Formula & Symmetry & System & Theory & Remark & Result \\
\hline
TiSi₂ & Fddd & isolated [100] nanowire with a diameter of 0.47 nm, made, with a the shortest axis and c the longest, 6 atoms per repeat, as Ti2Si4 & PBEsol on rescaled r2SCAN geometries & partly reconstructed from the ideal cut; another spin state competes & largest local magnetic moment on any atom 1.07 Bohr magnetons; minimum local magnetic moment (negative if antiparallel to the largest) -0.02 Bohr magnetons; net magnetic moment per 6-atom cell (sum of atomic moments) 1.54 Bohr magnetons \\
AlTi & P4/mmm & isolated [001] nanowire with a diameter of 0.45 nm, made, indices of the four-atom cell, 4 atoms per repeat, as Al2Ti2 & r2SCAN & magnetic here, unlike the bulk, perhaps spuriously & largest local magnetic moment on any atom 1.12 Bohr magnetons; minimum local magnetic moment (negative if antiparallel to the largest) -0.04 Bohr magnetons; net magnetic moment per 4-atom cell (sum of atomic moments) 2.16 Bohr magnetons \\
Rh & Fm-3m & free-standing 1.75 nm thick (110) film, 13 atomic layers & r2SCAN & magnetic here, unlike the bulk, perhaps spuriously; functionals differ widely on its moments & largest local magnetic moment on any atom 0.79 Bohr magnetons; minimum local magnetic moment (negative if antiparallel to the largest) -0.79 Bohr magnetons; net magnetic moment per 13-atom cell (sum of atomic moments) 0.00 Bohr magnetons \\
Co & Fm-3m & free-standing 2.2 nm thick (111) film, 11 atomic layers & PBEsol & - & largest local magnetic moment on any atom 1.70 Bohr magnetons; minimum local magnetic moment (negative if antiparallel to the largest) 1.60 Bohr magnetons; net magnetic moment per 11-atom cell (sum of atomic moments) 17.89 Bohr magnetons \\
AlRu & Pm3̄m & freestanding 1.9 nm (110) film, 9 atomic layers & r2SCAN & magnetic here, unlike the bulk, perhaps spuriously; functionals differ widely on its moments & largest local magnetic moment on any atom 0.34 Bohr magnetons; minimum local magnetic moment (negative if antiparallel to the largest) -0.02 Bohr magnetons; net magnetic moment per 18-atom cell (sum of atomic moments) 0.74 Bohr magnetons \\
VSi₂ & P6₂22 & isolated [21̄1̄0] nanowire with a diameter of 0.79 nm, made, 18 atoms per repeat, as V6Si12 & PBEsol on rescaled r2SCAN geometries & partly reconstructed from the ideal cut; functionals differ widely on its moments & largest local magnetic moment on any atom 0.00 Bohr magnetons \\
NbP & I4₁md & isolated [100] nanowire with a diameter of 0.99 nm, made, 16 atoms per repeat, as Nb8P8 & r2SCAN & magnetic here, unlike the bulk, perhaps spuriously & largest local magnetic moment on any atom 0.71 Bohr magnetons; minimum local magnetic moment (negative if antiparallel to the largest) -0.44 Bohr magnetons; net magnetic moment per 16-atom cell (sum of atomic moments) 0.12 Bohr magnetons \\
MoP & P6̄m2 & isolated [101̄0] nanowire with a diameter of 0.92 nm, made, 26 atoms per repeat, as Mo13P13 & PBEsol on rescaled r2SCAN geometries & functionals differ widely on its moments & largest local magnetic moment on any atom 0.00 Bohr magnetons \\
ZrN & Fm3̄m & freestanding 0.49 nm (110) film, 3 atomic layers & r2SCAN & magnetic here, unlike the bulk, perhaps spuriously & largest local magnetic moment on any atom 0.24 Bohr magnetons; minimum local magnetic moment (negative if antiparallel to the largest) -0.02 Bohr magnetons; net magnetic moment per 6-atom cell (sum of atomic moments) 0.43 Bohr magnetons \\
Ru & P6₃/mmc & freestanding 1.88 nm (101̄0) film, 16 atomic layers, both faces Ru-terminated and cut 0.78 Å above the next layer & PBEsol on rescaled r2SCAN geometries & functionals differ widely on its moments & largest local magnetic moment on any atom 0.15 Bohr magnetons; minimum local magnetic moment (negative if antiparallel to the largest) 0.00 Bohr magnetons; net magnetic moment per 16-atom cell (sum of atomic moments) 0.38 Bohr magnetons \\
TaN & P-6m2 & free-standing 0.72 nm thick (0001) film, 5 atomic layers, both faces Ta-terminated & PBEsol on rescaled r2SCAN geometries & functionals differ widely on its moments & largest local magnetic moment on any atom 0.00 Bohr magnetons \\
TiSi & Pnma & freestanding 0.18 nm (010) film, 1 atomic layer & RPBE on rescaled r2SCAN geometries & partly reconstructed from the ideal cut; functionals differ widely on its moments & largest local magnetic moment on any atom 0.47 Bohr magnetons; minimum local magnetic moment (negative if antiparallel to the largest) -0.47 Bohr magnetons; net magnetic moment per 4-atom cell (sum of atomic moments) 0.00 Bohr magnetons \\
AlCo & Pm3̄m & isolated [100] nanowire with a diameter of 1.27 nm, made, 32 atoms per repeat, as Al16Co16 & RPBE on rescaled PBEsol geometries & - & largest local magnetic moment on any atom 1.44 Bohr magnetons; minimum local magnetic moment (negative if antiparallel to the largest) -0.21 Bohr magnetons; net magnetic moment per 32-atom cell (sum of atomic moments) 5.58 Bohr magnetons \\
AlMo₃ & Pm3̄n & freestanding 0.43 nm (100) film, 3 atomic layers, both faces Al/Mo-terminated & PBEsol on rescaled r2SCAN geometries & functionals differ widely on its moments & largest local magnetic moment on any atom 0.00 Bohr magnetons \\
WC & P6̄m2 & isolated [21̄1̄0] nanowire with a diameter of 1.21 nm, made, 32 atoms per repeat, as W16C16 & PBEsol on rescaled r2SCAN geometries & functionals differ widely on its moments; its moments gain little, and may vanish with more k-points & largest local magnetic moment on any atom 0.06 Bohr magnetons; minimum local magnetic moment (negative if antiparallel to the largest) 0.00 Bohr magnetons; net magnetic moment per 32-atom cell (sum of atomic moments) 0.17 Bohr magnetons \\
RuSi & Pm3̄m & isolated [100] nanowire with a diameter of 0.81 nm, made, 12 atoms per repeat, as Ru6Si6 & PBEsol on rescaled r2SCAN geometries & functionals differ widely on its moments; its moments gain little, and may vanish with more k-points & largest local magnetic moment on any atom 0.00 Bohr magnetons \\